Relaxed structures from a DFT study of Ru on Si's site at the Lomer edge dislocation in Si (Fd-3m)

They can include metastable forms and reference structures, such as a clean host or a free molecule. Learned potentials proposed many of the starting structures, and made any amorphous part.

The defect in the dipole's cell (RuSi559), relaxed in r2SCAN:
560
Lattice="19.118 -19.3038 -1.9265 19.1181 19.3038 1.9234 0 0 15.3992" pbc="T T T"
Si 19.196 -17.247 -0.003
Si 21.214 -15.865 -0.003
Si 17.387 -15.84 -0.003
Si 15.893 -11.677 -0.002
Si 19.627 -11.737 -0.003
Si 23.468 -11.731 -0.003
Si 12.125 -11.555 -0.002
Si 25.449 -10.366 -0.003
Si 10.192 -10.292 -0.001
Si 14.049 -10.292 -0.002
Si 17.783 -10.315 -0.002
Si 21.551 -10.343 -0.003
Si 8.273 -6.471 -0.001
Si 12.115 -6.471 -0.002
Si 15.827 -6.306 -0.002
Si 19.535 -6.184 -0.003
Si 23.4 -6.162 -0.003
Si 27.352 -6.033 -0.003
Si 31.277 -6.034 -0.003
Si 10.194 -5.237 -0.001
Si 6.49 -5.022 -0.001
Si 13.898 -5.021 -0.002
Si 17.58 -4.811 -0.002
Si 21.402 -4.795 -0.003
Si 25.291 -4.735 -0.003
Si 33.337 -4.738 -0.003
Si 29.315 -4.572 -0.003
Si 9.002 -1.243 -0.002
Si 11.384 -1.244 -0.001
Si 5.409 -0.764 -0.001
Si 14.975 -0.763 -0.002
Si 1.537 -0.707 -0.001
Si 18.844 -0.703 -0.002
Si 35.897 -0.664 -0.004
Si 22.742 -0.606 -0.002
Si 26.644 -0.568 -0.003
Si 31.948 -0.538 -0.003
Si 18.847 -18.591 1.923
Si 17.577 -14.484 1.922
Si 21.393 -14.494 1.922
Si 19.529 -13.105 1.922
Si 23.394 -13.133 1.922
Si 15.824 -12.991 1.922
Si 10.193 -9.012 1.924
Si 14.05 -9.008 1.923
Si 17.785 -8.978 1.922
Si 21.552 -8.951 1.921
Si 25.449 -8.931 1.922
Si 29.313 -8.925 1.922
Si 8.261 -7.746 1.924
Si 12.125 -7.746 1.924
Si 15.894 -7.62 1.923
Si 19.63 -7.555 1.921
Si 23.47 -7.565 1.922
Si 27.377 -7.481 1.922
Si 10.195 -3.991 1.924
Si 6.583 -3.721 1.924
Si 13.807 -3.72 1.924
Si 17.394 -3.455 1.922
Si 21.233 -3.411 1.911
Si 25.174 -3.342 1.927
Si 33.462 -3.339 1.921
Si 29.322 -3.117 1.926
Si 8.506 -2.477 1.923
Si 11.884 -2.477 1.924
Si 4.986 -2.097 1.924
Si 15.404 -2.096 1.923
Si 19.204 -2.046 1.921
Si 23.094 -1.994 1.925
Si 35.567 -2.018 1.921
Si 27.071 -1.904 1.926
Si 31.567 -1.893 1.922
Si 7.937 1.897 1.923
Si 12.447 1.896 1.923
Si 3.936 2.023 1.924
Si 16.448 2.024 1.924
Si 20.302 2.067 1.928
Si 24.087 2.059 1.862
Si 34.517 2.101 1.921
Si 27.611 2.476 1.919
Si 30.992 2.481 1.923
Si 10.192 3.112 1.923
Si 6.042 3.344 1.923
Si 14.341 3.345 1.924
Si 18.284 3.445 1.927
Si 22.115 3.466 1.924
Si 25.676 3.701 1.906
Si 32.919 3.723 1.92
Si 29.301 3.991 1.92
Si 8.257 7.485 1.923
Si 12.131 7.484 1.923
Si 16.037 7.572 1.924
Si 19.878 7.565 1.924
Si 23.611 7.625 1.922
Si 27.379 7.747 1.921
Si 10.194 8.928 1.923
Si 14.057 8.936 1.923
Si 17.954 8.959 1.924
Si 21.723 8.987 1.923
Si 25.456 9.01 1.923
Si 23.68 12.995 1.922
Si 16.111 13.139 1.924
Si 19.975 13.111 1.923
Si 18.112 14.5 1.923
Si 21.928 14.489 1.923
Si 19.197 -17.247 3.847
Si 21.214 -15.865 3.847
Si 17.388 -15.84 3.847
Si 15.893 -11.678 3.847
Si 19.627 -11.737 3.847
Si 23.468 -11.731 3.846
Si 12.124 -11.557 3.847
Si 25.448 -10.367 3.847
Si 14.048 -10.292 3.847
Si 17.783 -10.315 3.847
Si 21.55 -10.343 3.846
Si 8.273 -6.472 3.849
Si 12.114 -6.472 3.849
Si 15.827 -6.307 3.848
Si 19.537 -6.182 3.842
Si 23.398 -6.162 3.847
Si 27.353 -6.035 3.848
Si 31.277 -6.036 3.849
Si 10.194 -5.237 3.849
Si 6.49 -5.022 3.849
Si 13.898 -5.022 3.849
Si 17.579 -4.811 3.847
Si 21.404 -4.789 3.84
Si 25.292 -4.739 3.849
Si 33.337 -4.737 3.847
Si 9.003 -1.243 3.848
Si 11.385 -1.244 3.849
Si 5.41 -0.764 3.849
Si 14.977 -0.763 3.848
Si 1.539 -0.708 3.849
Si 18.85 -0.706 3.847
Si 35.901 -0.664 3.846
Si 26.664 -0.549 3.844
Si 31.959 -0.542 3.847
Si 7.545 0.546 3.848
Si 12.842 0.546 3.848
Si 3.603 0.669 3.849
Si 16.785 0.67 3.848
Si 20.658 0.715 3.846
Si 24.535 0.759 3.829
Si 34.094 0.769 3.846
Si 28.115 1.245 3.843
Si 30.498 1.245 3.847
Si 10.193 4.573 3.848
Si 6.168 4.743 3.848
Si 14.217 4.742 3.849
Si 25.601 5.011 3.837
Si 33.013 5.025 3.845
Si 29.309 5.238 3.845
Si 8.231 6.037 3.848
Si 12.155 6.037 3.849
Si 16.107 6.171 3.85
Si 19.973 6.199 3.849
Si 23.68 6.309 3.845
Si 27.384 6.465 3.841
Si 31.229 6.473 3.845
Si 17.955 10.349 3.849
Si 21.723 10.322 3.848
Si 25.456 10.294 3.847
Si 14.058 10.371 3.849
Si 16.037 11.736 3.849
Si 19.878 11.743 3.848
Si 23.613 11.683 3.848
Si 12.131 11.822 3.849
Si 22.117 15.845 3.848
Si 18.29 15.87 3.848
Si 20.308 17.252 3.847
Si 29.316 -4.575 3.851
Si 22.723 -0.662 3.853
Si 18.108 4.813 3.851
Si 21.925 4.82 3.85
Si 18.848 -18.591 5.772
Si 17.577 -14.484 5.772
Si 21.393 -14.494 5.772
Si 19.53 -13.105 5.772
Si 23.395 -13.133 5.771
Si 15.825 -12.99 5.773
Si 10.19 -9.016 5.774
Si 14.049 -9.008 5.773
Si 17.785 -8.977 5.77
Si 21.551 -8.952 5.771
Si 25.449 -8.931 5.771
Si 29.313 -8.925 5.772
Si 8.261 -7.747 5.774
Si 12.123 -7.749 5.773
Si 15.893 -7.62 5.772
Si 19.631 -7.553 5.768
Si 23.469 -7.565 5.771
Si 27.377 -7.482 5.772
Si 10.194 -3.991 5.773
Si 6.583 -3.72 5.774
Si 13.805 -3.72 5.773
Si 17.39 -3.456 5.772
Si 21.218 -3.43 5.772
Si 25.165 -3.339 5.772
Si 33.462 -3.339 5.772
Si 29.314 -3.109 5.773
Si 8.505 -2.476 5.773
Si 11.883 -2.477 5.774
Si 4.986 -2.097 5.774
Si 15.402 -2.096 5.772
Si 19.2 -2.049 5.772
Si 23.059 -2.015 5.774
Si 35.568 -2.018 5.771
Si 27.06 -1.893 5.771
Si 31.567 -1.892 5.772
Si 7.938 1.896 5.773
Si 12.448 1.896 5.773
Si 3.937 2.023 5.774
Si 16.451 2.023 5.773
Si 20.309 2.056 5.772
Si 24.106 2.097 5.764
Si 34.519 2.102 5.771
Si 27.621 2.478 5.77
Si 30.999 2.479 5.771
Si 10.193 3.112 5.773
Si 6.043 3.344 5.773
Si 14.343 3.343 5.774
Si 18.291 3.439 5.773
Si 22.119 3.461 5.771
Si 25.699 3.722 5.769
Si 32.921 3.724 5.771
Si 29.309 3.993 5.77
Si 8.257 7.485 5.773
Si 12.13 7.485 5.773
Si 16.036 7.572 5.774
Si 19.878 7.565 5.775
Si 23.612 7.622 5.771
Si 27.376 7.741 5.769
Si 10.194 8.928 5.773
Si 14.056 8.936 5.774
Si 17.954 8.959 5.774
Si 21.724 8.985 5.772
Si 25.456 9.009 5.772
Si 29.308 9.008 5.77
Si 23.681 12.995 5.772
Si 16.11 13.139 5.773
Si 19.975 13.111 5.773
Si 18.112 14.5 5.773
Si 21.928 14.489 5.773
Si 19.197 -17.247 7.697
Si 21.214 -15.865 7.697
Si 17.388 -15.84 7.697
Si 15.894 -11.676 7.698
Si 19.627 -11.737 7.697
Si 23.468 -11.73 7.696
Si 12.124 -11.557 7.699
Si 25.448 -10.366 7.697
Si 14.048 -10.292 7.698
Si 17.785 -10.312 7.697
Si 21.55 -10.343 7.696
Si 8.273 -6.472 7.698
Si 12.114 -6.472 7.697
Si 15.826 -6.307 7.697
Si 19.532 -6.19 7.697
Si 23.397 -6.163 7.697
Si 27.351 -6.033 7.697
Si 31.275 -6.034 7.696
Si 10.193 -5.237 7.698
Si 6.49 -5.022 7.698
Si 13.897 -5.022 7.697
Si 17.578 -4.812 7.697
Si 21.397 -4.802 7.697
Si 25.289 -4.736 7.697
Si 33.337 -4.738 7.696
Si 29.314 -4.571 7.696
Si 9.003 -1.243 7.698
Si 11.385 -1.244 7.698
Si 5.41 -0.764 7.699
Si 14.977 -0.763 7.698
Si 1.539 -0.708 7.699
Si 18.85 -0.707 7.698
Si 22.724 -0.663 7.698
Si 35.902 -0.664 7.696
Si 26.666 -0.544 7.697
Si 31.96 -0.541 7.696
Si 7.545 0.546 7.698
Si 12.842 0.546 7.698
Si 3.603 0.669 7.699
Si 16.785 0.67 7.698
Si 20.659 0.713 7.698
Si 24.532 0.766 7.697
Si 34.094 0.769 7.696
Si 28.119 1.248 7.697
Si 30.501 1.247 7.697
Si 10.193 4.573 7.698
Si 6.168 4.743 7.698
Si 14.218 4.741 7.698
Si 18.112 4.809 7.698
Si 21.929 4.816 7.698
Si 25.605 5.021 7.697
Si 33.015 5.026 7.696
Si 29.31 5.237 7.697
Si 8.231 6.037 7.698
Si 12.155 6.036 7.698
Si 16.11 6.169 7.698
Si 19.976 6.196 7.698
Si 23.68 6.311 7.697
Si 27.389 6.47 7.697
Si 31.231 6.473 7.696
Si 21.724 10.321 7.697
Si 25.456 10.293 7.697
Si 14.058 10.371 7.699
Si 17.954 10.35 7.698
Si 16.037 11.737 7.698
Si 19.879 11.742 7.698
Si 23.613 11.682 7.697
Si 12.132 11.82 7.699
Si 22.117 15.845 7.698
Si 18.291 15.87 7.698
Si 20.308 17.253 7.697
Si 18.847 -18.591 9.622
Si 17.577 -14.484 9.622
Si 21.393 -14.494 9.622
Si 19.529 -13.105 9.622
Si 23.394 -13.133 9.621
Si 15.824 -12.99 9.622
Si 10.193 -9.012 9.623
Si 14.05 -9.007 9.623
Si 17.786 -8.977 9.624
Si 21.551 -8.952 9.622
Si 25.449 -8.931 9.622
Si 29.313 -8.926 9.621
Si 8.261 -7.746 9.623
Si 12.125 -7.746 9.622
Si 15.894 -7.619 9.623
Si 19.631 -7.553 9.625
Si 23.469 -7.565 9.622
Si 27.377 -7.482 9.621
Si 10.194 -3.991 9.623
Si 6.583 -3.72 9.623
Si 13.805 -3.721 9.622
Si 17.39 -3.456 9.622
Si 21.218 -3.43 9.622
Si 25.165 -3.339 9.622
Si 33.462 -3.339 9.621
Si 29.314 -3.109 9.621
Si 8.505 -2.476 9.623
Si 11.883 -2.477 9.623
Si 4.986 -2.097 9.624
Si 15.401 -2.097 9.622
Si 19.199 -2.05 9.623
Si 23.059 -2.015 9.621
Si 35.568 -2.018 9.621
Si 27.06 -1.893 9.623
Si 31.567 -1.892 9.621
Si 7.938 1.896 9.623
Si 12.448 1.896 9.623
Si 3.937 2.023 9.623
Si 16.451 2.023 9.623
Si 20.309 2.056 9.623
Si 24.106 2.097 9.631
Si 34.519 2.102 9.621
Si 27.621 2.478 9.623
Si 30.999 2.479 9.623
Si 10.193 3.112 9.623
Si 6.043 3.344 9.623
Si 14.343 3.343 9.623
Si 18.291 3.439 9.623
Si 22.12 3.461 9.625
Si 25.699 3.722 9.625
Si 32.921 3.724 9.622
Si 29.309 3.993 9.623
Si 8.256 7.485 9.623
Si 12.13 7.484 9.623
Si 16.036 7.572 9.622
Si 19.877 7.566 9.621
Si 23.612 7.622 9.624
Si 27.376 7.741 9.626
Si 10.194 8.928 9.623
Si 14.057 8.935 9.623
Si 17.954 8.959 9.622
Si 21.724 8.985 9.623
Si 25.455 9.009 9.623
Si 29.308 9.008 9.624
Si 23.681 12.995 9.622
Si 16.11 13.139 9.623
Si 19.975 13.111 9.622
Si 18.112 14.499 9.622
Si 21.928 14.489 9.622
Si 19.196 -17.247 11.547
Si 21.214 -15.865 11.546
Si 17.387 -15.84 11.547
Si 15.893 -11.677 11.547
Si 19.627 -11.737 11.547
Si 23.468 -11.731 11.546
Si 12.125 -11.555 11.548
Si 25.448 -10.367 11.546
Si 10.192 -10.292 11.548
Si 14.049 -10.291 11.548
Si 17.783 -10.315 11.548
Si 21.551 -10.343 11.547
Si 8.273 -6.471 11.548
Si 12.115 -6.471 11.548
Si 15.828 -6.307 11.548
Si 23.398 -6.162 11.547
Si 27.353 -6.035 11.545
Si 31.277 -6.036 11.545
Si 10.194 -5.237 11.548
Si 6.49 -5.022 11.548
Si 13.898 -5.021 11.548
Si 17.58 -4.811 11.548
Si 25.292 -4.739 11.545
Si 33.337 -4.738 11.546
Si 29.316 -4.574 11.542
Si 9.003 -1.243 11.548
Si 11.385 -1.244 11.548
Si 5.41 -0.764 11.548
Si 14.977 -0.764 11.547
Si 1.538 -0.708 11.548
Si 18.85 -0.706 11.548
Si 22.723 -0.662 11.543
Si 35.901 -0.665 11.545
Si 26.665 -0.549 11.55
Si 31.959 -0.542 11.546
Si 7.545 0.546 11.548
Si 12.842 0.546 11.548
Si 3.603 0.669 11.548
Si 16.785 0.67 11.547
Si 20.659 0.715 11.549
Si 34.094 0.768 11.545
Si 28.116 1.245 11.55
Si 30.498 1.246 11.547
Si 10.193 4.573 11.548
Si 6.168 4.743 11.548
Si 14.217 4.742 11.548
Si 18.108 4.813 11.545
Si 21.924 4.821 11.545
Si 33.014 5.025 11.547
Si 29.309 5.238 11.549
Si 8.231 6.037 11.548
Si 12.155 6.037 11.548
Si 16.107 6.17 11.547
Si 19.973 6.2 11.546
Si 31.229 6.473 11.547
Si 17.955 10.349 11.547
Si 21.723 10.322 11.547
Si 25.456 10.294 11.547
Si 14.058 10.37 11.547
Si 16.037 11.736 11.548
Si 19.878 11.743 11.547
Si 23.613 11.683 11.547
Si 12.132 11.821 11.546
Si 22.117 15.845 11.547
Si 18.291 15.87 11.547
Si 20.308 17.252 11.547
Si 19.537 -6.182 11.552
Si 21.404 -4.79 11.554
Si 24.536 0.759 11.566
Si 25.601 5.011 11.558
Si 23.68 6.309 11.55
Si 27.384 6.465 11.553
Si 18.845 -18.591 13.472
Si 17.577 -14.484 13.472
Si 21.393 -14.494 13.471
Si 19.53 -13.105 13.472
Si 23.395 -13.133 13.471
Si 15.824 -12.99 13.472
Si 10.193 -9.012 13.473
Si 14.05 -9.007 13.472
Si 17.785 -8.978 13.472
Si 21.552 -8.951 13.471
Si 25.45 -8.931 13.471
Si 29.313 -8.925 13.471
Si 8.261 -7.746 13.473
Si 12.125 -7.746 13.473
Si 15.894 -7.62 13.473
Si 19.63 -7.555 13.473
Si 23.47 -7.565 13.471
Si 27.377 -7.481 13.471
Si 10.195 -3.991 13.473
Si 6.583 -3.72 13.473
Si 13.807 -3.72 13.473
Si 17.395 -3.455 13.472
Si 21.233 -3.411 13.483
Si 25.174 -3.342 13.467
Si 33.463 -3.34 13.471
Si 29.322 -3.117 13.468
Si 8.505 -2.476 13.473
Si 11.884 -2.477 13.473
Si 4.986 -2.097 13.473
Si 15.404 -2.096 13.472
Si 19.204 -2.045 13.474
Si 23.093 -1.994 13.469
Si 35.567 -2.018 13.47
Si 27.071 -1.903 13.469
Si 31.567 -1.893 13.47
Si 7.937 1.896 13.473
Si 12.448 1.896 13.473
Si 3.936 2.023 13.473
Si 16.448 2.024 13.472
Si 20.302 2.066 13.468
Si 24.087 2.059 13.533
Si 34.517 2.101 13.47
Si 27.611 2.476 13.474
Si 30.993 2.481 13.471
Si 10.192 3.112 13.473
Si 6.042 3.344 13.473
Si 14.341 3.344 13.473
Si 18.285 3.445 13.47
Si 22.115 3.466 13.472
Si 25.676 3.701 13.49
Si 32.919 3.723 13.472
Si 29.301 3.991 13.474
Si 8.257 7.485 13.473
Si 12.13 7.484 13.473
Si 16.037 7.572 13.473
Si 19.878 7.565 13.472
Si 23.611 7.625 13.473
Si 27.379 7.746 13.473
Si 10.194 8.928 13.473
Si 14.057 8.936 13.472
Si 17.954 8.959 13.472
Si 21.723 8.987 13.472
Si 25.456 9.01 13.472
Si 23.68 12.995 13.472
Si 16.111 13.139 13.473
Si 19.975 13.111 13.472
Si 18.112 14.5 13.472
Si 21.928 14.489 13.472
Si 7.544 0.546 15.398
Si 12.84 0.546 15.398
Si 3.602 0.669 15.398
Si 16.78 0.673 15.397
Si 20.637 0.738 15.398
Ru 24.542 0.722 15.397
Si 34.089 0.77 15.395
Si 28.088 1.234 15.397
Si 30.487 1.251 15.396
Si 10.193 4.573 15.398
Si 6.168 4.742 15.398
Si 14.218 4.742 15.398
Si 18.111 4.811 15.398
Si 21.926 4.818 15.397
Si 25.603 5.024 15.397
Si 33.014 5.026 15.396
Si 29.309 5.239 15.397
Si 8.231 6.037 15.398
Si 12.155 6.037 15.398
Si 16.108 6.17 15.398
Si 19.974 6.199 15.397
Si 23.678 6.312 15.397
Si 27.387 6.471 15.397
Si 31.23 6.473 15.396
Si 17.955 10.349 15.398
Si 21.723 10.322 15.397
Si 25.456 10.295 15.397
Si 14.058 10.371 15.398
Si 16.037 11.736 15.398
Si 19.878 11.744 15.397
Si 23.613 11.683 15.397
Si 12.131 11.822 15.397
Si 22.117 15.845 15.397
Si 18.29 15.87 15.397
Si 20.307 17.252 15.397
